Calculated properties

Compound, Space group, Case, Functional, Result
Sc5SiSe4, -, "film with its surfaces parallel to the (100) planes, ~9 Å thick ({310} of the parent cubic lattice), outermost Se replaced by Te", SG4, density of electronic states g(E) within roughly 0.2 eV on either side of the Fermi level 0.478 states/eV per atom
rhombohedral Cu2SnBr6, R-3, "freestanding sheet, 2 monolayers", r2SCAN+D3(BJ), cleavage energy Ecl 0.3 J/m^2